We ran a mean-field microkinetic model on RPBE//rev-vdW-DF2 (worse than guessing on published processes) on thermal ALD of Ru on Ru(0001) from RuH2(PF3)4, then HCHO (doses: 10 Pa for 2 s then 100 Pa for 10 s, with 5 s purges) (remark: this model missed its lab check; no growth of Ru; that may be false, as this functional puts deposition too far uphill) and found that its net Ru growth per cycle (200 °C) is 0.00 atoms/nm².